At the scalar-relativistic r²SCAN level, a two-atom system of uncharged Ar and K in free space (lowest-energy electronic state found) shows a highest occupied molecular orbital energy at a separation of 1 Å of -2.55 eV, a highest occupied molecular orbital energy at a separation of 1.1 Å of -2.06 eV, a highest occupied molecular orbital energy at a separation of 1.2 Å of -2.91 eV, a highest occupied molecular orbital energy at a separation of 1.3 Å of -2.70 eV, a highest occupied molecular orbital energy at a separation of 1.4 Å of -2.71 eV and a highest occupied molecular orbital energy at a separation of 1.5 Å of -2.53 eV.